Simulation summary

At the r²SCAN+rVV10 level, Sc,H-codoped t-ZrO$_2$ (P42/nmc) with 3.12% Sc on the cation sublattice and 1.56% H on the anion sublattice (stress-free, one quasi-random Zr31ScO63H cell) shows a mean Z* of Sc of 3.98 e, a mean Z* of Zr of 5.44 e, a mean Z* of O of -2.72 e and a mean Z* of H of -0.99 e.